DFT results

Crystal & Symmetry & Case & Theory & Remark & Highest-frequency Γ mode without LO–TO splitting [cm-1] \\
\hline
LuFCl2 & C2/c & at 16 GPa & PBEsol & without LO-TO splitting & 581 \\
GaCuNi$_{2}$ & P4/mmm & +6.75% shear, axes [110] and [001] & PET-OMat-S (machine-learned potential) & without LO-TO splitting & 287 \\